## near-interface Si dangling bond with three Si back-bonds at Al$_2$O$_3$/Si(001), 0.9 Å into the silicon from its upper (001) interface with Al$_2$O$_3$ (interface 1)
TASK results
remark: one site in one model; one charge is only metastable; the same calculation in HSE06 failed its lab check
thermodynamic charge-state transition energy (+1/0) from the top of the silicon valence band: -0.16 eV

## MgF$_2$ (bulk) in P42/mnm, etch reaction MgF2(s) + 2 CO(g) → MgF2(CO)2(g)
HSE06-D3(BJ)//r²SCAN+rVV10 results
remark: only r2SCAN+rVV10 has a lab check's verdict
ΔE$_{rxn}$ per atom removed (overall reaction): 3.39 eV

## the gas-phase reaction LaCl3(C2H4) → LaCl3 + C2H4
a collision-limit estimate on PBE0-D3(BJ) results
remark: not checked against measurements
log10 k$_∞$ (s⁻¹), upper bound, 200 °C: 9.3
log10 k$_∞$ (s⁻¹), upper bound, 300 °C: 10.5
log10 k$_∞$ (s⁻¹), upper bound, 400 °C: 11.4

## wurtzite AlN with Sc on 8.33% of the cation sites, (0001) film at 0% biaxial strain, one quasi-random Al44Sc4N48 cell, lowest unconstrained path found for polarization reversal in 48 formula units
r²SCAN+rVV10 results
average volume per cation in the transition-state structure: 21.65 Å^3
saddle-point c/a ratio: 1.612
theoretical bandgap energy (at the transition state): 4.20 eV

## orthorhombic ZrHfO$_4$ in Cmmm, N$_{\mathrm{i}}$ defect
hybrid DFT (HSE06) results
remark: a lower state may be missing; a further charge may be stable; this method missed its lab check
maximum stable charge state: 3 e
lowest stable charge state: -3 e

## cubic BAs in F-43m, Ge on B's site, with the pure elements as reservoirs
r²SCAN with HSE06 band edges results
remark: not checked against measurements
defect formation energy E^f for a mid-gap Fermi level: 2.13 eV
thermodynamically stable charge state at E$_F$ = E$_{VBM}$ + E$_g$/2: 1 e

## clean TiN(100) versus amorphous SiO$_2$ with a surface OH density of 4.1 per nm², initial uptake of MoCl5 after the inhibitor ethanol (100 Pa; a layer with a one-molecule gap in each cell wherever it stays), precursor partial pressure 10 Pa
transition-state theory on r²SCAN+rVV10 (no better than guessing on published processes) results
remark: this method missed its lab check on sticking probabilities; first steps on ideal surfaces, not a film's selectivity; one patch of a glass that a learned potential made; the slab has a lower form; this approach missed its lab check on selectivity; uptake on TiN(100) is rough
base-10 logarithm of the TiN(100)-to-SiO$_2$ uptake rate ratio at 250 °C: 1.0

## Si(001)-(2×1):H surface, apart from the reacting sites, reaction Ge2H6(g) → GeH3* + GeH3* (dissociative adsorption; GeH3 goes to the Si atom and GeH3 to the Sb atom) at the two atoms of one dimer (bare Si and bare Sb), A = 2.36 nm² per surface cell
HSE06-D3(BJ)//r²SCAN+rVV10 with a ωB97M-V cluster correction results
remark: r2SCAN+rVV10 missed its lab check on barriers; a lower path may exist; other bonds change too; the surface rearranged as it relaxed
forward barrier from the beginning of the reaction path: 0.69 eV
energy of the transition state above the separated reactants: 0.23 eV
reverse barrier: 0.68 eV
E$_a$,overall (largest energy increase from any state to a later one): 0.69 eV

## a bilayer of α-In2Se3-type Ga2Se3 (fourfold side down) sliding from AbBcA BaAcB to AbBcA CbBaC stacking, sites lettered from the bottom, anions in capitals
optB86b-vdW results
remark: not checked against measurements; rough, as the gap is nearly or fully closed; sensitive to the choice of valence shells; a change to the β form may be easier than sliding
sliding barrier (out of AbBcA BaAcB stacking): 17.09 meV per unit cell
sliding barrier per area (out of AbBcA BaAcB stacking): 1.366 meV/Å²
sliding barrier (out of AbBcA CbBaC stacking): 16.35 meV per unit cell

## amorphous SiO2 with 4.1 OH per nm², reaction MoCl5 → MoCl4* + Cl*, 1.45 nm² cell, gas at 10 Pa
transition-state theory on rev-vdW-DF2//r²SCAN+rVV10 results
remark: this method missed its lab check on sticking probabilities; one patch of a glass that a learned potential made; the slab has a lower form; with estimated vibrations
log10 of the rate constant from the adsorbed state in s⁻¹ at 250 °C: -14.9

## a-Al$_2$O$_3$ slab with 7.2 surface OH per nm², bis(ethylcyclopentadienyl)ruthenium adsorbed on a full inhibitor layer of ethanol (bound by EtOH + OH* → C2H5O* + H2O; 5.4 per nm²), less one molecule per cell,, A = 1.11 nm² per cell
transition-state theory on optB88-vdW//r²SCAN+rVV10 results
remark: not checked against measurements; one patch of a glass that a learned potential made; the slab has a lower form; with estimated vibrations
Arrhenius E$_{des}$ for intact molecular desorption at 250 °C: 1.02 eV
log10 k$_{des}$ (k$_{des}$ in s⁻¹) for desorption of the intact molecule at 150 °C: 6.0
log10 k$_{des}$ (k$_{des}$ in s⁻¹) for desorption of the intact molecule at 250 °C: 8.4
log10 k$_{des}$ (k$_{des}$ in s⁻¹) for desorption of the intact molecule at 350 °C: 10.0

## amorphous Ga2O3, O atom (neighbours Ga at 1.84 Å (which has 4 O), Ga at 1.90 Å (5 O), Ga at 1.91 Å (3 O); 3.06 Å from the defect) at an O vacancy (charge 0; the missing O was bonded to 3 Ga; nearest metals Ga at 1.5 Å, Ga at 1.7 Å, Ga at 2.2 Å, Ga at 3.3 Å and Ga at 3.5 Å)
HSE06 ΔSCF on r²SCAN geometries results
remark: not checked against measurements; a learned potential made the glass
O 1s core-level binding energy shift relative to the O average in the defect-free film: 0.01 eV

## Ge(001) 2×1 surface without co-adsorbates, reaction CH3* + H* → CH4(g) (recombinative desorption) at the two atoms of one dimer (Ge-CH3 and Ge-H), A = 2.56 nm² per surface cell
RPBE//r²SCAN+rVV10 results
remark: r2SCAN+rVV10 missed its lab check on barriers
forward activation energy: 2.30 eV
E$_b$,rev referenced to the adsorbed products: 1.78 eV

## Ni(EtCp)2 adsorbed on Ni-terminated δ-Ni2Si(100) (axes b < a < c) precovered with 22.9 Ni per nm², 1.57 nm² cell
rev-vdW-DF2 results
remark: this method missed its lab check on clean surfaces
surface binding energy of the adsorbate, E$_b$ (negative if bound): -2.48 eV
ΔΔE_ads vs. clean surface (positive = weaker binding): -0.38 eV

## reaction SiOCl$_2$(g) + e⁻ → SiCl$_2$(g) + O⁻(g)
CCSD(T)//ωB97X-D3(BJ) results
remark: not checked against measurements
thermochemical threshold at 0 K: 4.07 eV

## tetragonal (P42/nmc) Hf0.5Zr0.5O2, clamped to the polar phase's (101) plane at +3% biaxial strain, in its own lowest orientation, one quasi-random Hf16Zr16O64 cell
r²SCAN+rVV10 results
remark: not checked against measurements; the tetragonal cell is distorted, and is tetragonal only on average
tr(ε$_∞$)/3: 4.85